Task: estimate the PBEsol (partly with r²SCAN force constants) + T-matrix and Boltzmann transport result for Ti on C's site in 4H-SiC (space group P63mc) (4H polytype, hexagonal (h) C site, charge +1, 1 unpaired electron, Ti relaxed off the site, like an interstitial beside a vacancy, no free-carrier scattering, 1e20 defects/cm³, averaged over directions) (remark: the same calculation in r2SCAN missed its lab check on dopants that give free carriers; the defect's scattering is probably a little low; leaves out scattering by the defect's spin or reorientation; from a small supercell, whose images affect the defect strongly).
Answer: lattice thermal conductivity (T = 300 K, boundary mean free path Λb = 20 nm) 20.4 W/(m K), lattice thermal conductivity (T = 300 K, boundary mean free path Λb = 100 nm) 37.7 W/(m K) and lattice thermal conductivity (T = 300 K, boundary mean free path Λb = 1000 nm) 64.6 W/(m K)